First-principles data

## interstitial hydrogen near the interface between amorphous HfO2 and the underlying amorphous SiO2, z = 0.8 Å into a-SiO2 (z = 0 at interface 1), nearest bonded atoms 1 O at q = +1 and 1 Hf at q = -1, ε_F = ε_VBM of a-HfO2, μ set by molecular H2
HISS results
remark: one site in one model; not checked against measurements
formation energy of the defect with charge q = +1: -3.65 eV

## Ti(NH3)Br2(ads) on TiN(100) with N/Ti termination
RPBE//rev-vdW-DF2 results
remark: the same calculation in rev-vdW-DF2 missed its lab check
E_f (vs. Ti(s), HBr(g), NH3(g), H2(g)): -3.37 eV